We ran DFT (r2SCAN) on tetragonal AlPdMg₄ (No. 97) and found that its E_form is -0.31 eV per atom.

We ran r2SCAN+D3(BJ)-ATM on tetragonal InK₃Br₄ (No. 139) and found that its volume per atom is 35.4 Å3/atom.

When tetragonal Au₄Nb(101) (No. 139) (5.7-Å-thick slab) is calculated with DFT (r2SCAN), the E_vac − E_F is 4.72 eV.

We ran HISS+SOC on α-UNa₂O₄(100) (11.4-Å-thick slab) and found that its E_vac − E_VBM is 7.22 eV.